Calculated properties

Task: estimate the HSE06 on r2SCAN+rVV10 geometries result for Ce:HfO₂ in the non-polar Pbcn phase, 6.25% Ce on cation sites (polar-phase (001) in-plane lattice, ε_∥ = -2%, this phase in its lowest-energy epitaxial orientation, single quasirandom Hf₃₀Ce₂O₆₄ supercell) (remark: not checked against measurements).
Answer: highest occupied energy level vs. that of the ferroelectric Pca2_1 film, aligned on the anions -0.34 eV and E_CBM − E_CBM(polar Pca21 film), aligned at the anions -0.24 eV

Task: estimate the HSE06 on r2SCAN+rVV10 geometries result for Ge-doped t-ZrO₂ (P42/nmc, 6.25% Ge on cation sites) (polar-phase (001) in-plane lattice, ε_∥ = -3%, this phase in its lowest-energy epitaxial orientation, single quasirandom Zr₃₀Ge₂O₆₄ supercell) (remark: not checked against measurements).
Answer: highest occupied energy level vs. that of the ferroelectric Pca2_1 film, aligned on the anions -0.13 eV and E_CBM − E_CBM(polar Pca21 film), aligned at the anions 0.36 eV

Task: estimate the HSE06 on r2SCAN+rVV10 geometries result for barium-doped HfO₂ in the polar Pca2_1 phase, Ba on 3.12% of cation sites with compensating V_O on 1.56% of O sites (polar-phase (001) in-plane lattice, ε_∥ = -1%, this phase in its lowest-energy epitaxial orientation, single quasirandom Hf₃₁BaO₆₃ supercell) (remark: not checked against measurements).
Answer: highest occupied energy level vs. that of the ferroelectric Pca2_1 film, aligned on the anions 0.00 eV and E_CBM − E_CBM(polar Pca21 film), aligned at the anions 0.00 eV

Task: estimate the HSE06 on r2SCAN+rVV10 geometries result for P42/nmc-phase Hf₀.₅Zr₀.₅O₂ whose cation sites are 3.12% Ca and whose O sites are 1.56% vacant, the vacancies compensating the dopant (polar-phase (111) in-plane lattice, ε_∥ = +2%, this phase in its lowest-energy epitaxial orientation, single quasirandom Zr₁₆Hf₁₅CaO₆₃ supercell) (remark: not checked against measurements; the tetragonal cell is distorted, and is tetragonal only on average).
Answer: highest occupied energy level vs. that of the ferroelectric Pca2_1 film, aligned on the anions -0.06 eV and E_CBM − E_CBM(polar Pca21 film), aligned at the anions 0.43 eV

Task: estimate the HSE06 on r2SCAN+rVV10 geometries result for the P21/c phase of HfO₂ (epitaxial constraint: polar phase (111), biaxial strain -1%, orientation chosen by lowest energy for this phase) (remark: not checked against measurements; the monoclinic phase is strongly distorted).
Answer: highest occupied energy level vs. that of the ferroelectric Pca2_1 film, aligned on the anions -0.13 eV and E_CBM − E_CBM(polar Pca21 film), aligned at the anions 0.03 eV

Task: estimate the HSE06 on r2SCAN+rVV10 geometries result for ZrO₂:Ce (6.25 cat%) in the monoclinic P21/c phase (polar-phase (111) in-plane lattice, ε_∥ = -3%, this phase in its lowest-energy epitaxial orientation, single quasirandom Zr₃₀Ce₂O₆₄ supercell) (remark: not checked against measurements).
Answer: highest occupied energy level vs. that of the ferroelectric Pca2_1 film, aligned on the anions -0.09 eV and E_CBM − E_CBM(polar Pca21 film), aligned at the anions -0.08 eV

Q: What does HSE06 on r2SCAN+rVV10 geometries give for scandium-doped Hf₀.₅Zr₀.₅O₂ in the polar Pca2_1 phase, Sc on 6.25% of cation sites with compensating V_O on 1.56% of O sites (polar-phase (001) in-plane lattice, ε_∥ = -2%, this phase in its lowest-energy epitaxial orientation, single quasirandom Hf₁₅Zr₁₅Sc₂O₆₃ supercell) (remark: not checked against measurements)?
A: The highest occupied energy level vs. that of the ferroelectric Pca2_1 film, aligned on the anions is -0.08 eV and the E_CBM − E_CBM(polar Pca21 film), aligned at the anions is -0.05 eV.

Task: estimate the HSE06 on r2SCAN+rVV10 geometries result for magnesium-doped Hf₀.₅Zr₀.₅O₂, antipolar orthorhombic phase (Pbca), 3.12% of cation sites doped, 1.56% of oxygen sites vacant as compensation (polar-phase (001) in-plane lattice, ε_∥ = +2%, this phase in its lowest-energy epitaxial orientation, single quasirandom Zr₁₆Hf₁₅MgO₆₃ supercell) (remark: not checked against measurements).
Answer: highest occupied energy level vs. that of the ferroelectric Pca2_1 film, aligned on the anions -0.10 eV and E_CBM − E_CBM(polar Pca21 film), aligned at the anions 0.16 eV